With r2SCAN, we obtain for C at a vacancy of Au near Au on Al's site in AuAl intermetallic (P2_1/m) (replacing one 2e Al atom whose nearest neighbor is Au at 2.59 Å, cell with β = 92°) (remark: may depend on the cell's size) a distance from the C defect atom to the nearest Au site of the perfect lattice of 1.01 Å.